DFT results

At the GGA-PBEsol level, CaInP (#156) shows an energy of formation of -0.7 eV/atom.
At the HSE level, HfCu2 (I4/mmm) (remark: doubtful: it includes the strain energy of another functional's geometry) shows an energy of formation of -0.1 eV/atom.
At the HSE level, ScInN2 (#8) shows an energy of formation of -0.9 eV/atom.
At the GGA-PBEsol level, Y2PdCdAl4 (#38) shows an energy of formation of -0.6 eV/atom.
At the GGA-PBEsol level, Ti4ZnInN2 (#187) shows an energy of formation of -1.2 eV/atom.
At the HSE level, LaZnAl (#46) (remark: doubtful: it includes the strain energy of another functional's geometry) shows an energy of formation of -0.5 eV/atom.
At the HSE level, ScZr2HgN (#123) shows an energy of formation of -1.0 eV/atom.
At the MACE-MPA-0 (machine-learned potential) level, In3YSb2S6 (#8) shows an energy of formation of -0.6 eV/atom.
According to r²SCAN+SOC, HfMo2TiN2 (#6) has an energy of formation of -0.9 eV/atom.
At the r²SCAN level, Pb6S2SeTe3 (#12) shows an energy of formation of -0.6 eV/atom.
According to SOGGA, V2IrC (#160) has an energy of formation of -0.6 eV/atom.
At the GGA-PBEsol level, AgSb3 (R-3m) shows an energy of formation of 0.1 eV/atom.
At the r²SCAN-L level, Si4CGe3 (#115) shows an energy of formation of 0.2 eV/atom.
According to MS-B86bl, VRh3 (P63/mmc) (remark: doubtful: it includes the strain energy of another functional's geometry) has an energy of formation of -0.4 eV/atom.
According to rMS-RPBEl, Hf2ZrS2Se4 (#12) (remark: doubtful: it includes the strain energy of another functional's geometry) has an energy of formation of -1.4 eV/atom.
According to SevenNet-l3i5 (machine-learned potential), KTl2AlF6 (#225) has an energy of formation of -2.8 eV/atom.